Fe3Ni, (111) film, about 8 Å thick, with Pt for the outermost Fe / PBE / net spin moment: 1.31 μB/atom
ScCu3In2O6 (010) surface (space group #12), film 9.8 angstroms in thickness / PBE / electron affinity (EA): 3.73 eV
PtAuSn8, (010) film, about 12 Å thick (on the ordered crystal's own axes), with Ge for the outermost Sn / PBE / nearest-neighbor distance averaged over all atoms: 2.760 Å / geometric thickness (center to center of the outermost atoms): 8.373 Å / substituent–host NN distance in the slab: 2.618 Å
W3MoSi8 (space group #10), In_Si (site 1 of 4), x_In = 6.25% / PBEsol / cell length a: 4.571 Å / length of lattice vector b: 4.551 Å / length of lattice vector c: 7.901 Å / average distance from the impurity site to the 10 nearest atoms: 2.702 Å / volume change per atom: 2.689 %
r-BN (space group #160), 2D form, 3L / rev-vdW-DF2 / nearest-neighbor distance averaged over all atoms: 1.451 Å / geometric thickness (center to center of the outermost atoms): 6.548 Å / average interlayer distance d: 3.273 Å
In2Al3As5 (space group R3m), (11-20) surface, 8.3 Å film / PBEsol / theoretical Eg^dir: 1.377 eV
Janus SnSSe (space group P3m1), sheet, 3 layers / HSE06@PBE (remark: doubtful) / electron affinity (EA): 5.57 eV
GeSc2Se2Te2 (space group #44) / PET-OMat-S (machine-learned potential) / ΔHf: -0.97 eV/atom
GaAlO3 (space group #155), V_Al^{0}, 40-site supercell, all Δμ = 0 relative to the elemental phases / r²SCAN+D3(BJ) / E_form: 13.15 eV
gamma-LiAlO2 (001) surface, film 7.9 angstroms in thickness / SevenNet-l3i5+D3(BJ) (machine-learned potential) / γ_surf: 1.96 J/m^2
InLiO (space group #123), Mg_Li, doped with 12.5% magnesium, biaxially strained by -1.5% in the ordered crystal's own (001) plane / optB88-vdW / average DOS within approximately ±0.4 eV of the Fermi level: 0.140 states/eV per atom
FeNi2 (110) surface (space group #47), film 8.1 angstroms in thickness / PBEsol / workfunction: 5.09 eV